[B2GP-PLYP-D3(BJ)//ωB97X-D3(BJ)] gas-phase dissociative electron attachment e⁻ + MoMeF4 → MoMeF3⁻ + F (remark: not checked against measurements): thermodynamic threshold energy at 0 K = 2.81 eV
[CCSD(T)//ωB97X-D3(BJ)] the gas-phase dissociative ionization e⁻ + AsCl2 → AsCl + Cl⁺ + 2 e⁻ (remark: not checked against measurements): thermodynamic threshold energy at 0 K = 15.97 eV